HSE06 run on an O vacancy with added N near the interface of amorphous Al2O3 on ZnO(11-20), 0.5 Å into the amorphous Al2O3 from interface 1 (remark: one site in one model; the defect moves or rebonds away from this site; this method missed its lab check) finished: isotropic N-14 hyperfine coupling constant of the atom with the largest spin density, charge state +4 = 49.7 MHz